Computed values

decomposition of adsorbed CH3C(C)(CH2)NH2 to adsorbed CH3C(C)CH2 and NH2 over the Mo/N-terminated (001) surface of β-Mo2N; rev-vdW-DF2 (remark: not checked against measurements); reaction energy E_rxn, non-interacting separate adsorbates -0.51 eV
the gas-phase reaction Si(CH3)3(OCH3) + Si(CH3)(OSiH3)3 → Si(CH3)4 + Si(OCH3)(OSiH3)3, second reactant: a molecular model of a methyl; surface modeled: a low-k organosilicate; ωB97M-V//ωB97X-D3(BJ); Eckart-barrier tunneling enhancement factor at the highest saddle point at 100 °C 1; Eckart-barrier tunneling enhancement factor at the highest saddle point at 200 °C 1; Eckart-barrier tunneling enhancement factor at the highest saddle point at 300 °C 1; Eckart-barrier tunneling enhancement factor at the highest saddle point at 400 °C 1
aqueous equilibrium [Y(H2O)8]³⁺ + C6H5O7³⁻ ⇌ [Y(C6H5O7)(H2O)5] + 3 H2O, ligand, in any protonation state: citrate; ωB97M-V/SMD//B3LYP-D4 with no outer waters (remark: this method missed its lab check; the method's mean absolute error on like measurements is 8.1 log units); log10 of the stability constant at 25 °C 22.9; standard Gibbs free energy of reaction at 25 °C -130.8 kJ mol⁻¹
gas-phase dissociation GeH2(py)⁺ → GeH(py) + H⁺, py: pyridine; ωB97M-V//ωB97X-D3(BJ) (remark: not checked against measurements); dissociation energy at 0 K 9.59 eV